DFT results

Crystal & Symmetry & System & Theory & Result \\
\hline
Cs2N3Br & P4/mbm & neutral N vacancy (2-fold site), 24-atom cell, from the pure elements & r²SCAN & formation energy 0.5 eV \\
Y6CSe3S2 & C2/m & - & r²SCAN & electronic density of states near the Fermi level (within about 0.4 eV) 0.341 states/eV per atom \\
Nb2Mo3Se10 & Cm & two-dimensional structure, 1-layer & HSE06+D3(BJ) & theoretical Eg (direct) 0.544 eV \\
SrAuO2 & C2/m & - & AM05 & theoretical largest spacing between adjacent energy levels near the Fermi level 1.516 eV; theoretical electronic gap between occupied and empty levels 1.516 eV \\